Within r²SCAN+rVV10, MoZrAlS5 in Imm2, orthorhombic is found to have a heat of formation of -1.33 eV atom⁻¹.
AlIr5Sc2B2 in P4/mbm, tetragonal was studied in r²SCAN, where its rigidity modulus equals 140 GPa and its Young's modulus of elasticity equals 354 GPa.
The (001) surface of Co4As11Te in Cm was studied in r²SCAN, where its surface energy σ equals 0.88 J m⁻².
Within r²SCAN+rVV10, Pd2Au2MoTe5 in P-3 is found to have a mean atomic volume of 23.8 Å³ per atom.